Computed values

Mg6PdAu2 in P-3m1; r²SCAN; reflectivity (450 nm) 76 %; reflectivity (550 nm) 78 %; reflectivity (633 nm) 75 %; reflectivity (650 nm) 74 %
W2RhIr9 in P4/mmm; r²SCAN; reflectivity (450 nm) 66 %; reflectivity (550 nm) 67 %; reflectivity (633 nm) 69 %; reflectivity (650 nm) 69 %